DFT results

compound & symmetry & theory & average volume of barium atoms by Bader partitioning [Å³] & average volume of calcium atoms by Bader partitioning [Å³] & average volume of bismuth atoms by Bader partitioning [Å³] & average volume of oxygen atoms by Bader partitioning [Å³] \\
\hline
Ba2CaBiO5 & Cmc21 & r2SCAN & 23.9 & 12.3 & 17.2 & 16.0 \\